First-principles data

[PBEsol+DMFT] CuGa4MnSe8 in R3m, +4.5% biaxial strain in the (0001) plane: largest lasting magnetic moment of any d shell in the paramagnetic regime = 3.896 μ_B, maximum instantaneous local moment of a d shell = 4.021 μ_B